{"formula": "(VₓNb₁₋ₓ)₂O₅ (x = 0.125)", "sg": "C2/c", "case": "random alloy", "xc": "HSE06 hybrid DFT", "theoretical band gap with spin-orbit coupling [eV]": 3.60}
{"formula": "LiCaYBr₆", "sg": "P3̄1c", "case": "oxygen substitutional on bromine (O_Br)", "xc": "r2SCAN+rVV10 with HSE06 band edges", "unpaired electrons (charge +1)": 0.00, "unpaired electrons (charge 0)": 1, "unpaired electrons (charge -1)": 0.00}
{"formula": "baddeleyite (zirconium dioxide)", "case": "complex formed by a calcium substitutional on zirconium and a calcium substitutional on zirconium (Ca_Zr–Ca_Zr)", "xc": "HSE06 hybrid DFT", "remark": "the host may rearrange around Ca_Zr–Ca_Zr(+1); a lower state of Ca_Zr–Ca_Zr(+1) may be missing; the host may rearrange around Ca_Zr(0)", "binding energy (positive if they attract) (Ca_Zr(0) + Ca_Zr(0) + h⁺ → Ca_Zr–Ca_Zr(+1)) [eV]": 0.62}
{"formula": "rutile germania", "case": "interstitial tungsten diffusion, q = +6", "xc": "r2SCAN meta-GGA", "remark": "r2SCAN's barrier changed by -0.87 eV from the smaller supercell to the larger, so it may not be converged in the cell's size; In r2SCAN a form with the displaced host atom further from the guest, or the host further rearranged, lies up to 0.9 eV below the lowest compact form; this method missed its lab check", "migration barrier (along [0 0 1]) [eV]": 1.86}
{"formula": "NaMgF3", "sg": "Pnma", "case": "(010) surface, ending in F over Mg, from the bulk band edges", "xc": "r2SCAN meta-GGA", "electron affinity [eV]": 0.57}
{"formula": "Nd₂HgO₄", "sg": "C2/m", "case": "(1 0 0)-oriented surface, top layer O, then O and NdHg, from the bulk band edges", "xc": "HSE06 hybrid DFT", "remark": "4f levels left out", "ionization potential [eV]": 6.86}
{"formula": "K₃P₆N₁₁", "sg": "P4₁32", "case": "potassium interstitial (Kᵢ)", "xc": "r2SCAN with HSE06 band edges", "unpaired electrons (charge +1)": 0.00, "unpaired electrons (charge 0)": 1}
{"formula": "K₃Na₂SnP₃", "sg": "Cmce", "case": "vacancy on the sodium sublattice (V_Na), site 8d at 0.08 0 0", "xc": "DD-RSH-CAM", "remark": "further charges may be stable", "transition level above valence band (0/-1) [eV]": 0.65, "transition level below conduction band (0/-1) [eV]": 1.62}